TlBa2Cu2AmO7 [Pmm2] by r²SCAN -> unsigned on-site spin magnetic moment (Cu, w/ SOC) 0.38 μ_B, unsigned on-site spin magnetic moment (Am, w/ SOC) 5.13 μ_B
KPbCrCl6 [P312] by r²SCAN+U+rVV10 -> cell volume per atom 29.1 Å³/atom
AuSnTe4 [P2/m] by r²SCAN+rVV10 -> bare plasma frequency ωpl 3.22 eV, rms band velocity at the Fermi level 5.89 ×10⁵ m/s, electrical resistivity times electron MFP 29.6 ×10⁻¹⁶ Ω m², lowest plasma frequency ωp 1.88 eV, highest plasma frequency ωp in any direction 3.92 eV, ρλ product along the best axis 19.9 ×10⁻¹⁶ Ω m²
CsH4I3 [C2/m] by r²SCAN+rVV10 -> EFG tensor eigenvalue Vzz for Cs 3.49 ×10²¹ V/m², ηQ(Cs) 0.79, absolute value of eQV_zz/h at the cesium nucleus 0.289 MHz, highest nuclear quadrupole resonance frequency of cesium 0.058 MHz
AmZr2F12 [C2/m] by r²SCAN -> magnetisation μ0M 0.30 T
Ba2PAt [R-3m] by r²SCAN+rVV10 shifted to the HSE06 gap -> static refractive index n(0) 2.39, optical dielectric constant 5.69, n(589 nm) 2.79, long-wavelength Δn 0.001, birefringence (λ = 589 nm) 0.073, absorption threshold for vertical transitions at α = 1 μm⁻¹ 1.99 eV
thoreaulite (SnTa2O6) by r²SCAN shifted to the HSE06 gap -> real part of the refractive index at 589 nm with the electric field 42° off the a axis 2.34, refractive index nb at 589 nm 2.36, refractive index at 589 nm at 44° to the c axis 2.53; vs measured: refractive index 2.499 (at 589 nm, greatest principal value)
Ta2Nb3O12 [Pbcn] by r²SCAN (remark: metallic, and in good metals electrons carry most of the heat) -> Pugh's ductility index (B/G) 2.43, longitudinal acoustic velocity 4.91 km s⁻¹, transverse elastic wave velocity vt 2.53 km s⁻¹, mean sound speed 2.83 km s⁻¹, θD 321 K, amorphous limit of the lattice thermal conductivity 0.80 W/m-K
YRh8P2 [C2/m] by r²SCAN -> stiffness coefficient c44 114 GPa, stiffness coefficient c55 97.1 GPa, stiffness coefficient c66 115 GPa, stiffness coefficient c15 -0.9 GPa, stiffness coefficient c25 -11.5 GPa, stiffness coefficient c35 31.9 GPa
NbPd4Au [C2/m] by r²SCAN (remark: metallic, and in good metals electrons carry most of the heat) -> Pugh's ductility index (B/G) 3.39, longitudinal acoustic velocity 4.66 km s⁻¹, transverse elastic wave velocity vt 2.14 km s⁻¹, mean sound speed 2.41 km s⁻¹, θD 288 K, amorphous limit of the lattice thermal conductivity 0.80 W/m-K
WCoB [Pnma] by r²SCAN -> free-carrier plasma energy without interband screening 1.95 eV, lowest principal unscreened plasma frequency 1.65 eV, percentage of solar radiation absorbed by an opaque slab 40 %, T_vis of a 10 nm film 15 %, spectral width of the hyperbolic regime 0.00 eV, mean imaginary dielectric constant ε₂ due to interband transitions at wavelengths of 800 to 2500 nm 48
Sr3LaMg8 [R3m] by r²SCAN (remark: metallic, and in good metals electrons carry most of the heat) -> Pugh's ductility index (B/G) 1.55, longitudinal acoustic velocity 4.53 km s⁻¹, transverse elastic wave velocity vt 2.67 km s⁻¹, mean sound speed 2.95 km s⁻¹, θD 281 K, amorphous limit of the lattice thermal conductivity 0.56 W/m-K